Computed values

gas-phase dissociation OSiMe3 → Si(O)Me2 + CH3, parent molecule: trimethylsiloxyl radical | CCSD(T)//ωB97X-D3(BJ) (remark: not checked against measurements) | D_0 1.01 eV
amorphous In-Ga-Zn oxide (In:Ga:Zn = 1:2:1), Ga atom (bonded to 4 O; 3.57 Å from the defect) at an O vacancy (charge +2; the missing O was bonded to 1 In, 2 Ga and 1 Zn; nearest metals Ga at 2.4 Å, Zn at 2.5 Å, In at 2.5 Å, Ga at 2.8 Å and Ga at 3.6 Å) | LAK on r²SCAN geometries (remark: such values missed their lab check; a learned potential made the glass) | ⁷¹Ga C_Q 11.1 MHz
Ca2Ag7 [Cmcm], r2SCAN structure, axes b < a < c | r²SCAN + Boltzmann transport with a constant mean free path (remark: not checked against measurements) | orbital contribution to the transverse MR ratio (3-axis avg., B·λ = 100 T·nm) 6.3 % | orbital contribution to the transverse MR ratio (3-axis avg., B·λ = 1000 T·nm) 97 % | longitudinal orbital MR (three-axis average, field × mean free path = 100 T nm) 3.0 % | longitudinal orbital MR (three-axis average, field × mean free path = 1000 T nm) 37 %
β-Si3N4, iron interstitial (Fe_i), charge -2, spin 1, about Cs symmetry, nucleus: N with 3 Si at 1.70 to 1.89 Å and 1 Fe at 2.37 Å, 2.37 Å from the atom with the most spin, mean of 2 alike | PBEsol on HSE06 geometries | ¹⁴N Fermi contact hyperfine constant 5.97 MHz | axial part b of the ¹⁴N hyperfine interaction (A∥ = a_iso + 2b) 1.68 MHz | e²Qq/h (¹⁴N) -1.51 MHz | N↑ − N↓ in the atom's Voronoi cell 0.037 electrons
clean TiN(100) slab versus an a-Si3N4 slab with mixed termination (4.3 NH2 + 4.3 NH per nm²), initial uptake of tricarbonyl(1,3-cyclohexadiene)ruthenium after the inhibitor butanethiol (100 Pa; a layer with a one-molecule gap in each cell wherever it stays), precursor partial pressure 10 Pa | transition-state theory on r²SCAN+rVV10 (no better than guessing on published processes) (remark: this method missed its lab check on sticking probabilities; first steps on ideal surfaces, not a film's selectivity; one patch of a glass that a learned potential made; the slab has a lower form; this approach missed its lab check on selectivity; uptake on TiN(100) is rough) | log₁₀(r(TiN(100))/r(Si3N4)), T = 150 °C -14.0 | log₁₀(r(TiN(100))/r(Si3N4)), T = 250 °C -11.7 | log₁₀(r(TiN(100))/r(Si3N4)), T = 350 °C -10.2
OH⁻ attack on a Ge(SiH3)(OH)2-SiH3 cluster representing SiGe with Ge–Si bond rupture in aqueous medium, plus 3 explicit H2O, etchant conc. 1 M, proceeding associatively | r²SCAN-D4/SMD//B3LYP-D4 (remark: this method missed its lab check; the change with temperature is unreliable; ωB97M-V's barriers for Ge and SiGe are far above those from measured etch rates) | log10 of the pseudo-first-order Eyring rate constant per bond in s⁻¹ at 80 °C and 1 mol/L etchant 0.7
amorphous In-Ga-Zn oxide (In:Ga:Zn = 1:1:2), O atom (bonded to 1 In, 1 Ga and 2 Zn; to 1 In, 1 Ga and 1 Zn without the defect; 2.85 Å from the defect) at an O vacancy (charge 0; the missing O was bonded to 2 Ga and 1 Zn; nearest metals Ga at 1.4 Å, Ga at 1.4 Å, Zn at 2.1 Å, In at 3.1 Å and Zn at 3.2 Å) | LAK on r²SCAN geometries (remark: such values missed their lab check; a learned potential made the glass) | C_Q (e²qQ/h) of ¹⁷O 2.15 MHz
gaseous AlMeBr⁺, singlet, cation of: bromo(methyl)aluminium | ωB97X-D3(BJ) | vibrational zero-point energy 1.015 eV | lowest harmonic frequency 128 cm⁻¹ | harmonic wavenumber of the highest-frequency mode 3159 cm⁻¹
Al-Mo co-doped m-ZrO2 (P21/c), 12.5 cat% Al and 6.25 cat% Mo, σ = 0, single SQS configuration, Zr26Al4Mo2O64 | LDA (remark: not checked against measurements) | direction-averaged optical permittivity 5.34
electron-impact cracking of GeHI3 gas to GeI3⁺ + H + 2e⁻ | B2GP-PLYP-D3(BJ)//ωB97X-D3(BJ) (remark: not checked against measurements) | thermochemical reaction threshold ΔE(0 K) 10.39 eV
1L-GeSe in the SnS-type phase, ε_biaxial = +2%, optimised from a polar initial guess | HSE06 on r²SCAN+rVV10 geometries (remark: not checked against measurements) | in-plane 2D polarization 478 pC/m | mean effective charge of a metal cation over its polar off-centre shift 4.2 e
hydroxylated (010) surface of β-Ga2O3 with terminal and bridging OH densities of 5.8 and 5.8 nm⁻², respectively, reaction O-H* + HfCl4 → O-HfCl3* + HCl (first ligand exchange), in-plane supercell area 1.37 nm² | r²SCAN+rVV10 (remark: this method missed its lab check on barriers; a higher saddle may lie on the way) | activation barrier from the adsorbed state 1.60 eV | apparent barrier referenced to separated reactants -0.97 eV | activation energy of the reverse reaction starting from the adsorbed products 0.01 eV | overall energy barrier including desorption (largest rise from any state to a later one) 1.81 eV